{"compound": "boron–rhodium neutral-atom pair in isolation", "system": "lowest electronic state found, spin-unrestricted", "method": "scalar-relativistic Hartree-Fock", "remark": "unlike r2SCAN's", "net number of unpaired spins at a separation of 0.8 Å": 2}
{"compound": "the gas-phase dissociative ionization e⁻ + MgEtCl → MgEt⁺ + Cl + 2 e⁻", "method": "PBE0-D3(BJ)//ωB97X-D3(BJ)", "remark": "not checked against measurements", "thermochemical threshold E_th(0 K) [eV]": 11.23}